TiIrO4 (space group Pmmm), +2% uniaxial strain along [010], other dimensions held by MACE-MPA-0 (machine-learned potential) -> energy relative to the unstrained cell 5.079 meV/atom, uniaxial stress, positive in tension 7.230 GPa
Mg2SnSiN4 (space group I-4), +1.5% biaxial strain in the (100) plane, other dimensions held by PET-OMat-S (machine-learned potential) -> energy relative to the unstrained cell 5.283 meV/atom, mean in-plane stress, positive in tension 4.422 GPa
Ga3Al2Sb5 (space group R3m), +3% uniaxial strain along [11-20] by GGA-PBE -> energy relative to the unstrained cell 5.838 meV/atom, uniaxial stress, positive in tension 2.073 GPa
Tl2Cu2SnS4 (space group Ibam), +2.4% biaxial strain in the (100) plane, other dimensions held by GGA-PBEsol -> energy relative to the unstrained cell 5.021 meV/atom, mean in-plane stress, positive in tension 1.607 GPa
MgZnO2 (space group Cm), -1% biaxial strain in the (001) plane by rigid-ion Morse (force field) -> energy relative to the unstrained cell 1.250 meV/atom, mean in-plane stress, positive in tension -1.687 GPa
AuTeI (space group P2_1/c), +3% biaxial strain in the (010) plane by r2SCAN+rVV10 (remark: doubtful: it includes the strain energy of another functional's geometry) -> energy relative to the unstrained cell 4.490 meV/atom
tungstenite (WS2) (space group P6_3/mmc), -1.5% uniaxial strain along [11-20] by SevenNet-l3i5+D3(BJ) (machine-learned potential) -> energy relative to the unstrained cell 2.072 meV/atom, uniaxial stress, positive in tension -2.547 GPa
Sr2Nb2O7 (space group Cmc2_1), -1% biaxial strain in the (100) plane by GGA-PBEsol -> energy relative to the unstrained cell 1.676 meV/atom, mean in-plane stress, positive in tension -1.677 GPa
MgZnTe2 (space group R3m), -1% uniaxial strain along [11-20] by vdW-DF-cx -> energy relative to the unstrained cell 0.482 meV/atom, uniaxial stress, positive in tension -0.448 GPa
Sr4AuInN2 (space group Amm2), +2.4% uniaxial strain along [100] by SevenNet-l3i5 (machine-learned potential) -> energy relative to the unstrained cell 2.427 meV/atom, uniaxial stress, positive in tension 1.260 GPa
MgO, +1.5% biaxial strain in the (111) plane by LDA -> energy relative to the unstrained cell 5.084 meV/atom, mean in-plane stress, positive in tension 5.922 GPa
MgZn2S2Se (space group P3m1), +3% biaxial strain in the (0001) plane, other dimensions held by LAK -> energy relative to the unstrained cell 18.91 meV/atom, mean in-plane stress, positive in tension 4.485 GPa
Sn3Si5 (space group P-43m), +1.2% uniaxial strain along [111] by MACE-MPA-0 (machine-learned potential) -> energy relative to the unstrained cell 0.981 meV/atom, uniaxial stress, positive in tension 1.008 GPa
magnesite (MgCO3) (space group R-3c), +1.2% uniaxial strain along [11-20] by PET-OMat-S (machine-learned potential) -> energy relative to the unstrained cell 0.935 meV/atom, uniaxial stress, positive in tension 2.502 GPa
Hf2Ti2CN3 (space group R-3m), +4.5% uniaxial strain along [0001], other dimensions held by SevenNet-l3i5 (machine-learned potential) -> energy relative to the unstrained cell 27.79 meV/atom, uniaxial stress, positive in tension 17.68 GPa
PbHfS3 (space group Pnma), -1% uniaxial strain along [010] by SevenNet-l3i5 (machine-learned potential) -> energy relative to the unstrained cell 0.583 meV/atom, uniaxial stress, positive in tension -0.755 GPa
Fe3NiB4 (space group Pmn2_1), +2.25% biaxial strain in the (100) plane by SevenNet-0 (machine-learned potential) -> energy relative to the unstrained cell 4.997 meV/atom, mean in-plane stress, positive in tension 4.332 GPa
WMoO6, 2D sheet, +1.6% biaxial strain in its plane by PET-MAD-S 1.6 (machine-learned potential) -> energy relative to the unstrained cell 7.777 meV/atom, mean in-plane stress, positive in tension 4.382 N/m
CoNiCu (space group P3m1), -1% uniaxial strain along [1-100] by EAM (force field) -> energy relative to the unstrained cell 0.692 meV/atom, uniaxial stress, positive in tension -1.975 GPa
cubic SrTiO3, +1.6% uniaxial strain along [110] by GGA-PBE -> energy relative to the unstrained cell 2.543 meV/atom, uniaxial stress, positive in tension 4.180 GPa
In3GaTeSe3 (space group P3m1), +2.4% biaxial strain in the (0001) plane, other dimensions held by PET-OMat-S+D3(BJ) (machine-learned potential) -> energy relative to the unstrained cell 8.795 meV/atom, mean in-plane stress, positive in tension 1.889 GPa
InAlO3 (space group R3), -1.5% biaxial strain in the (0001) plane, other dimensions held by MACE-MPA-0 (machine-learned potential) -> energy relative to the unstrained cell 7.146 meV/atom, mean in-plane stress, positive in tension -6.799 GPa
Y6ScInN8 (space group P2/m), +1% biaxial strain in the (001) plane, other dimensions held by PET-OMat-S (machine-learned potential) -> energy relative to the unstrained cell 3.395 meV/atom, mean in-plane stress, positive in tension 3.767 GPa
B1 YAs, -1.5% uniaxial strain along [001] by CHGNet 0.3.0 (machine-learned potential) -> energy relative to the unstrained cell 1.577 meV/atom, uniaxial stress, positive in tension -1.363 GPa
cubic BAs (space group F-43m), -2.4% biaxial strain in the (001) plane by LAK -> energy relative to the unstrained cell 17.42 meV/atom, mean in-plane stress, positive in tension -8.535 GPa
NaLiTaNbO6 (space group C2), -2% biaxial strain in the (100) plane by GGA-PBE -> energy relative to the unstrained cell 5.342 meV/atom, mean in-plane stress, positive in tension -2.969 GPa
Hf3Nb5N8 (space group Fmm2), -3% biaxial strain in the (001) plane by GGA-PBEsol -> energy relative to the unstrained cell 42.15 meV/atom, mean in-plane stress, positive in tension -21.72 GPa
Hf2ZrTiN4 (space group Cm), -1.5% biaxial strain in the (001) plane by PET-MAD-S 1.6 (machine-learned potential) -> energy relative to the unstrained cell 7.223 meV/atom, mean in-plane stress, positive in tension -7.053 GPa
Mg2PtPd (space group Fm-3m), +1% uniaxial strain along [111] by EAM (force field) -> energy relative to the unstrained cell 1.131 meV/atom, uniaxial stress, positive in tension 2.013 GPa
Mg2Al5 (space group I4/mmm), -1.2% uniaxial strain along [110] by PET-OMAD-S (machine-learned potential) -> energy relative to the unstrained cell 0.586 meV/atom, uniaxial stress, positive in tension -0.896 GPa
CuPt-ordered GaAlAs2, +1.2% uniaxial strain along [0001] by PET-OMAD-S (machine-learned potential) -> energy relative to the unstrained cell 1.216 meV/atom, uniaxial stress, positive in tension 1.407 GPa
Na9Ga4 (space group Cmcm), -3% biaxial strain in the (001) plane by GGA-PBEsol (remark: doubtful) -> energy relative to the unstrained cell 7.218 meV/atom